First-principles data

formula & symmetry & method & remark & isotropic aggregate VP [km s⁻¹] & transverse elastic wave velocity in the polycrystal [km s⁻¹] & Debye temperature from elastic constants [K] & measured \\
\hline
orthorhombic CrCo₅ & Cmmm, #65 & PBEsol & doubtful & 6.534 & 3.803 & 577.1 & - \\
orthorhombic Al₂InGaPSb₃ & Amm2, #38 & PBEsol & - & 4.323 & 2.370 & 259.2 & - \\
orthorhombic Ba₄Au₂CuAgAs₄ & Imm2, #44 & PBEsol & - & 3.689 & 2.108 & 235.3 & - \\
tetragonal FeMn₂Pt & P4/mmm, #123 & PBEsol & doubtful & 5.692 & 3.469 & 501.0 & - \\
monoclinic AlB₃Sb₃As & Cm, #8 & PET-OMat-S (machine-learned potential) & - & 5.474 & 3.260 & 397.4 & - \\
cubic GaSbO₄ (gallium antimonate) & F-43m, #216 & MACE-MPA-0 (machine-learned potential) & - & 5.916 & 2.466 & 279.4 & - \\
cubic Nb₆TiPt & Pm-3, #200 & PBEsol & - & 5.564 & 2.844 & 367.7 & - \\
cubic NaRa₂O₆I & Fm-3m, #225 & PET-MAD-S 1.6 (machine-learned potential) & - & 4.203 & 2.474 & 328.6 & - \\
monoclinic Pt₁₀PdAu & C2/m, #12 & r2SCAN & - & 3.997 & 1.622 & 219.6 & - \\
monoclinic Na₂Ag₂Br₃I & C2, #5 & PBEsol & - & 2.322 & 0.818 & 86.26 & - \\
Ti4Pt4Si3Ge & P-43m & r2SCAN & - & 5.493 & 2.856 & 369.9 & - \\
orthorhombic Ba₂Cu₃P & Pmm2, #25 & PBEsol & - & 3.819 & 2.058 & 240.8 & - \\
monoclinic Sr₂ZnIn₃ & Cm, #8 & PBEsol & - & 3.642 & 2.175 & 238.5 & - \\
monoclinic Al₃In₃SbAs₅ & Cm, #8 & MACE-MPA-0 (machine-learned potential) & - & 3.890 & 1.999 & 220.2 & - \\
cubic Ba₂ZnSn & Fm-3m, #225 & PBEsol+D3(BJ) & - & 3.149 & 1.800 & 186.0 & - \\
rock-salt magnesium monoxide & - & PBEsol & - & 9.612 & 5.964 & 930.0 & longitudinal speed of sound 9.71 km/s (298 K), transverse speed of sound 6.041 km/s, Debye temperature 941 K \\
monoclinic SnGe₂Si₆C & Cm, #8 & PET-MAD-S 1.6 (machine-learned potential) & - & 6.660 & 3.918 & 478.4 & - \\
triclinic CsRb₂K₃TeS₂Se₃ & P1, #1 & HISS & - & 2.855 & 1.564 & 154.1 & - \\
RuMo3CN & Imm2 & PBEsol & - & 6.697 & 3.296 & 483.3 & - \\
tetragonal MnPb₂ & I4/mcm, #140 & LDA & not the ground state & 2.713 & 1.523 & 181.3 & - \\
rhombohedral CoIr₃Sb₄Te₄ & R3, #146 & PBEsol & - & 4.761 & 2.788 & 331.9 & - \\
LaAu4Sb & F-43m & PET-OMat-S (machine-learned potential) & - & 2.827 & 0.747 & 90.41 & - \\
orthorhombic InAlPSb & P222₁, #17 & HSE06 & - & 4.869 & 2.726 & 300.4 & - \\
cubic SrCaIn₄O₈ & F-43m, #216 & MACE-MPA-0 (machine-learned potential) & - & 5.337 & 2.482 & 334.7 & - \\
orthorhombic MoW₂H₃ & Cmcm, #63 & HSE06 & - & 6.025 & 3.372 & 544.3 & - \\
Cs2SrCaBr6 & Fm-3m & MACE-MPA-0 (machine-learned potential) & - & 2.950 & 1.596 & 154.0 & - \\
orthorhombic VPSe & Immm, #71 & PBEsol & - & 6.610 & 3.954 & 530.2 & - \\
Sc3Pb & Pm-3m & PET-OMat-S (machine-learned potential) & - & 3.933 & 2.205 & 253.9 & - \\
NbPtZn & Cmcm & PBEsol & - & 4.573 & 1.899 & 254.9 & - \\
cubic Mo₃Pb & Pm-3n, #223 & PET-OMat-S (machine-learned potential) & - & 5.025 & 2.648 & 340.9 & - \\
TaNb6Au & Pm-3 & PBEsol & - & 5.119 & 2.522 & 323.9 & - \\
MoNbV4 & F-43m & PET-OMat-S (machine-learned potential) & - & 6.247 & 3.061 & 416.5 & - \\